Calculated properties

ZnHg₄S₂Se₃ [Imm2]; Stillinger-Weber (force field); lowest Γ-point phonon frequency excluding acoustic modes (imaginary reported as negative): 43.57 cm^-1
Sc₂Ba₂O₅ [C2/m]; DFT-PBEsol; lowest Γ-point phonon frequency excluding acoustic modes (imaginary reported as negative): 84.18 cm^-1; direction-averaged optical dielectric constant: 4.228; n∞ (orientational average): 2.056
SnSi4C [Imm2], at 4 GPa; PET-OMat-S (machine-learned potential); lowest Γ-point phonon frequency excluding acoustic modes (imaginary reported as negative): 87.65 cm^-1
Pd₂Pt [P-3m1], (0001) biaxial strain, ε = +1%; DFT-PBEsol; lowest Γ-point phonon frequency excluding acoustic modes (imaginary reported as negative): 84.40 cm^-1
Ga4AlP5 [Imm2]; DFT-r2SCAN; lowest Γ-point phonon frequency excluding acoustic modes (imaginary reported as negative): 86.13 cm^-1; directionally averaged lattice thermal conductivity κL at 300 K: 49.75 W/m-K; lattice thermal conductivity (κxx + κyy + κzz)/3 at 300 K with one isotope per element: 51.27 W/m-K
ZrHf₃S₈ [P-3m1]; r²SCAN+D3(BJ); lowest Γ-point phonon frequency excluding acoustic modes (imaginary reported as negative): 59.43 cm^-1
CdCaOSe [P6₃mc]; DFT-r2SCAN; lowest Γ-point phonon frequency excluding acoustic modes (imaginary reported as negative): 45.04 cm^-1; direction-averaged optical dielectric constant: 5.091; n∞ (orientational average): 2.256
SnGa₂Sr₃Ge [Imm2]; DFT-HSE06; lowest Γ-point phonon frequency excluding acoustic modes (imaginary reported as negative): 53.18 cm^-1